DFT results

Compound  Symmetry  System  Theory  Remark  E_f [eV per atom]  experiment
orthorhombic FeCoPtNi  Pmmm  -  SevenNet-l3i5 (machine-learned potential)  -  -0.14  -
γ-Y2Si2O7  P2_1/c  -  SevenNet-0 (machine-learned potential)  -  -3.26  -
rhombohedral Ti5C2N3  R-3m  -  MACE-MPA-0 (machine-learned potential)  -  -1.44  -
SnGe10Si  Pm  -  DFT-LDA  -  0.03  -
orthorhombic TbNiAl4  Cmcm  -  GGA-PBE  -  -0.55  -
trigonal CuNiAlF6  P321  -  PBE+U  -  -2.69  -
trigonal Ga3SbN4  P3m1  -  DFT-LDA  doubtful: it includes the strain energy of another functional's geometry  -0.28  -
rhombohedral BiTiO3  R3m  -  GGA-PBE  -  -2.00  -
trigonal W2S3Te  P3m1  -  DFT-LDA  doubtful: it includes the strain energy of another functional's geometry  -0.75  -
tetragonal Ga4Al3As6P  I-4m2  -  GGA-PBEsol  -  -0.38  -
K2ZnSiH8  P3m1  -  optB88-vdW  doubtful: it includes the strain energy of another functional's geometry  -0.06  -
rhombohedral CrFe3Si4  R3  -  GGA-PBE  doubtful: it includes the strain energy of another functional's geometry  -0.43  -
La2FeAl3  R-3m  -  optB88-vdW  doubtful: it includes the strain energy of another functional's geometry  -0.31  -
rhombohedral YAlO3  R-3c  -  GGA-PBE  -  -3.27  YAlO3 (perovskite, Pnma): formation enthalpy = -1813.4 kJ/mol (298 K)
hexagonal BeSiP2  P-6m2  -  optB88-vdW  -  0.42  -
trigonal SrSn2Sb2  P-3m1  -  r2SCAN meta-GGA  -  -0.32  -
AuAgBr2  R3m  -  MACE-MPA-0 (machine-learned potential)  -  -0.25  -
Na2MoO3  C2/m  -  optB86b-vdW  doubtful: it includes the strain energy of another functional's geometry  -1.97  -
Li4MgCr3O8  R-3m  -  PBE+U  -  -2.41  -
ZrTiTaN3  P-3m1  P-3m1 order with 0% unlike pairs  PET-MAD-S 1.6 (machine-learned potential)  -  -1.64  -
Sr2BiTaO6  P4/mmm  -  r2SCAN meta-GGA  -  -2.50  -
hexagonal TaNb2C3  P-6m2  -  GGA-PBEsol  -  -0.45  -
K2IBr  P4/mmm  -  GGA-PBE  -  -1.65  -
VNbTe4  -  ultrathin sheet  GGA-PBEsol  doubtful: it includes the strain energy of another functional's geometry  -0.32  -
cubic Tm4CdHgS8  F-43m  -  MACE-MPA-0 (machine-learned potential)  -  -1.61  -
tetragonal MgCuPCl  I-4m2  -  GGA-PBE  -  -0.49  -
orthorhombic TaNiGeSi  Pmn2_1  -  GGA-PBEsol  -  -0.23  -
hexagonal TiO2  P6_222  -  DFT-LDA  -  -3.23  TiO2 (rutile, P42/mnm): formation enthalpy = -944.6 kJ/mol (298.15 K)
Ca2HgB2O6  R-3m  -  GGA-PBE  -  -2.22  -
tetragonal Hg5Se4Te  I-4m2  -  PBEsol+D3(BJ)  -  -0.11  -
orthorhombic Nb4AsP3  Pmm2  -  r2SCAN+rVV10  doubtful: it includes the strain energy of another functional's geometry  -1.00  -
tetragonal Sr2HfZrO6  P4/mmm  -  DFT-LDA  -  -3.78  -